We ran r2SCAN on SrNi5Ge2Si (Cmcm) and found that its formation energy is -0.5 eV per atom.